crystal & system & functional & remark & result \\
\hline
OH adsorbed on Si-terminated IrSi(011) (axes b < a < c) precovered with 5.1 OH per nm² & 1.57 nm² cell & rev-vdW-DF2 & the layer rearranges into a higher form than its reference, and a lower one may exist & d_min(O–Si), adsorbate O to surface Si 1.65 Å; internal O-H bond length of the adsorbate 0.99 Å \\
atomic O adsorbed on Ru/Si-terminated CsCl-type RuSi(110) precovered with 10.3 O per nm² & 0.97 nm² cell & rev-vdW-DF2 & the surface itself rearranges; the layer rearranges into a lower form than its reference; may include a further rebuilding of the surface & d_min(O–Si), adsorbate O to surface Si 1.70 Å \\